Computed values

1. SSe5V2Zr [No. 156], -3.6% biaxial (0001) strain at constant perpendicular cell length: r²SCAN magnetic moment per atom 0.23 Bohr magnetons per atom
2. lithium vanadium disulfide [No. 12]: HSE06 magnetic moment per atom 0.00 Bohr magnetons per atom
3. B3Co4 [No. 15], +3% equibiaxial strain in (100): PW91 magnetic moment per atom 0.14 Bohr magnetons per atom
4. Co3Fe4Pd [No. 123], P4/mmm-ordered, unlike-pair fraction 33%: PBEsol magnetic moment per atom 2.13 Bohr magnetons per atom